DFT results

| Formula | Symmetry | System | Method | Remark | Result |
|---|---|---|---|---|---|
| SrVI4 | P2/m | - | PBEsol+DMFT | - | maximum dynamically screened moment of a d shell in the paramagnetic state 3.019 μ_B; maximum equal-time d-shell moment 3.098 μ_B |
| Ti2FeAuCo2Al2 | P-4m2 | - | PBEsol+DMFT | not the ground state | maximum dynamically screened moment of a d shell in the paramagnetic state 0.731 μ_B; maximum equal-time d-shell moment 1.684 μ_B; quasiparticle mass enhancement factor m*/m_b 1.907 |
| ordered FeS0.25Te0.75 | P4mm | +1.5% biaxial strain in the (001) plane | PBEsol+DMFT | - | maximum dynamically screened moment of a d shell in the paramagnetic state 1.791 μ_B; maximum equal-time d-shell moment 2.341 μ_B; quasiparticle mass enhancement factor m*/m_b 3.668 |
| Ni5AgSe | P4/mmm | on the lattice of Pd5AgSe | PBEsol+DMFT | - | maximum dynamically screened moment of a d shell in the paramagnetic state 0.721 μ_B; maximum equal-time d-shell moment 1.040 μ_B; quasiparticle mass enhancement factor m*/m_b 5.245 |
| Ba3ZrTiRuO9 | Amm2 | - | PBEsol+DMFT | - | maximum dynamically screened moment of a d shell in the paramagnetic state 1.531 μ_B; maximum equal-time d-shell moment 1.980 μ_B |
| Nb2Sn3S2Se8 | P3m1 | - | PBEsol+DMFT | - | maximum dynamically screened moment of a d shell in the paramagnetic state 0.318 μ_B; maximum equal-time d-shell moment 1.719 μ_B; quasiparticle mass enhancement factor m*/m_b 1.210 |
| LiTiPtGa | F-43m | - | PBEsol+DMFT | - | maximum dynamically screened moment of a d shell in the paramagnetic state 0.000 μ_B; maximum equal-time d-shell moment 1.619 μ_B |
| HfCoSi | Pnma | +1.8% shear strain between [001] and [100] | PBEsol+DMFT | - | maximum dynamically screened moment of a d shell in the paramagnetic state 0.167 μ_B; maximum equal-time d-shell moment 1.404 μ_B; quasiparticle mass enhancement factor m*/m_b 1.210 |
| TaCo4Al3 | I4/mmm | - | PBEsol+DMFT | - | maximum dynamically screened moment of a d shell in the paramagnetic state 0.323 μ_B; maximum equal-time d-shell moment 1.384 μ_B; quasiparticle mass enhancement factor m*/m_b 1.610 |
| Rb2CuAuCl2Br4 | I4/mmm | - | PBEsol+DMFT | - | maximum dynamically screened moment of a d shell in the paramagnetic state 0.002 μ_B; maximum equal-time d-shell moment 0.258 μ_B |
| Nb2Co4AlGa | P4/mmm | P4/mmm order with 67% unlike pairs | PBEsol+DMFT | - | maximum dynamically screened moment of a d shell in the paramagnetic state 0.450 μ_B; maximum equal-time d-shell moment 1.727 μ_B; quasiparticle mass enhancement factor m*/m_b 1.714 |
| CrB-type niobium monoboride | Cmcm | - | PBEsol+DMFT | - | maximum dynamically screened moment of a d shell in the paramagnetic state 0.031 μ_B; maximum equal-time d-shell moment 1.683 μ_B; quasiparticle mass enhancement factor m*/m_b 1.069 |
| Cu3Fe2Co | Pm | at 2 GPa | PBEsol+DMFT | - | maximum dynamically screened moment of a d shell in the paramagnetic state 2.068 μ_B; maximum equal-time d-shell moment 2.474 μ_B |
| Ba3CaTi4O10 | I4/mmm | - | PBEsol+DMFT | - | maximum dynamically screened moment of a d shell in the paramagnetic state 0.189 μ_B; maximum equal-time d-shell moment 1.303 μ_B; quasiparticle mass enhancement factor m*/m_b 1.337 |
| TaNi2Si2 | I4/mmm | - | PBEsol+DMFT | - | maximum dynamically screened moment of a d shell in the paramagnetic state 0.038 μ_B; maximum equal-time d-shell moment 0.944 μ_B; quasiparticle mass enhancement factor m*/m_b 1.104 |
| 1:2 ordered perovskite barium cobalt tantalate | - | - | PBEsol+DMFT | - | maximum dynamically screened moment of a d shell in the paramagnetic state 2.862 μ_B; maximum equal-time d-shell moment 2.892 μ_B |
| BaMoAsO6 | P-31c | - | PBEsol+DMFT | - | maximum dynamically screened moment of a d shell in the paramagnetic state 0.785 μ_B; maximum equal-time d-shell moment 1.635 μ_B |
| RuBi2 | C2/m | - | PBEsol+DMFT | - | maximum dynamically screened moment of a d shell in the paramagnetic state 0.125 μ_B; maximum equal-time d-shell moment 1.485 μ_B; quasiparticle mass enhancement factor m*/m_b 1.139 |
| tetragonal dimolybdenum nitride | - | - | PBEsol+DMFT | - | maximum dynamically screened moment of a d shell in the paramagnetic state 0.096 μ_B; maximum equal-time d-shell moment 1.733 μ_B; quasiparticle mass enhancement factor m*/m_b 1.145 |
| Sc3FeSn | Pm-3m | - | PBEsol+DMFT | - | maximum dynamically screened moment of a d shell in the paramagnetic state 0.126 μ_B; maximum equal-time d-shell moment 1.627 μ_B; quasiparticle mass enhancement factor m*/m_b 1.079 |
| LiMnC2O6 | R-3 | - | PBEsol+DMFT | - | maximum dynamically screened moment of a d shell in the paramagnetic state 3.899 μ_B; maximum equal-time d-shell moment 3.969 μ_B |
| Mn6S4SeTe | Cm | +1% uniaxial strain along [001] | PBEsol+DMFT | not the ground state | maximum dynamically screened moment of a d shell in the paramagnetic state 4.826 μ_B; maximum equal-time d-shell moment 4.844 μ_B |
| Pd4Ag2Au | Immm | - | PBEsol+DMFT | - | maximum dynamically screened moment of a d shell in the paramagnetic state 0.053 μ_B; maximum equal-time d-shell moment 0.632 μ_B; quasiparticle mass enhancement factor m*/m_b 1.087 |
| HfMnRhIr | P-42m | - | PBEsol+DMFT | - | maximum dynamically screened moment of a d shell in the paramagnetic state 3.948 μ_B; maximum equal-time d-shell moment 4.053 μ_B |
| Pd3TeSe5 | R3 | - | PBEsol+DMFT | - | maximum dynamically screened moment of a d shell in the paramagnetic state 0.028 μ_B; maximum equal-time d-shell moment 0.926 μ_B; quasiparticle mass enhancement factor m*/m_b 1.033 |
| MnC18N5H16O4 | P-1 | +1.5% uniaxial strain along [001] | PBEsol+DMFT | - | maximum dynamically screened moment of a d shell in the paramagnetic state 3.848 μ_B; maximum equal-time d-shell moment 3.942 μ_B |
| Sc2TiZnN | P4/mmm | - | PBEsol+DMFT | - | maximum dynamically screened moment of a d shell in the paramagnetic state 0.198 μ_B; maximum equal-time d-shell moment 1.624 μ_B; quasiparticle mass enhancement factor m*/m_b 1.167 |
| Hf3MoSe6 | R-3 | - | PBEsol+DMFT | - | maximum dynamically screened moment of a d shell in the paramagnetic state 1.129 μ_B; maximum equal-time d-shell moment 1.962 μ_B; quasiparticle mass enhancement factor m*/m_b 1.998 |
| WMo3S4Se2Te2 | P3m1 | - | PBEsol+DMFT | - | maximum dynamically screened moment of a d shell in the paramagnetic state 0.057 μ_B; maximum equal-time d-shell moment 1.759 μ_B; quasiparticle mass enhancement factor m*/m_b 1.086 |
| Ti6In2O | P-3m1 | started as C2/m | PBEsol+DMFT | - | maximum dynamically screened moment of a d shell in the paramagnetic state 0.289 μ_B; maximum equal-time d-shell moment 1.669 μ_B; quasiparticle mass enhancement factor m*/m_b 1.375 |
| VCd3 | Pm-3m | - | PBEsol+DMFT | - | maximum dynamically screened moment of a d shell in the paramagnetic state 3.862 μ_B; maximum equal-time d-shell moment 4.005 μ_B |
| BaCuSeO6 | P312 | - | PBEsol+DMFT | - | maximum dynamically screened moment of a d shell in the paramagnetic state 0.215 μ_B; maximum equal-time d-shell moment 0.964 μ_B; quasiparticle mass enhancement factor m*/m_b 1.224 |